rhombohedral Se [R-3, No. 148], P = 6 GPa
functional: vdW-DF3-opt2
calculated electronic band gap: 0.39 eV
experiment: Se (rhombohedral (Se6 rings), R-3) at ambient pressure: band gap = 1.9 eV

Ti$_4$NiAg [Cmmm, No. 65], in the Ti$_4$PdAg lattice
functional: r²SCAN+rVV10
calculated electronic band gap: 0.00 eV

NiRh$_2$Al$_3$ [P-3m1, No. 164]
functional: LDA
formation energy: -0.90 eV atom⁻¹

InAu$_2$Bi [Pm, No. 6], P = 8 GPa
functional: PBEsol
remark: without LO-TO splitting
highest phonon wavenumber at q = 0 (without LO–TO splitting): 148 1/cm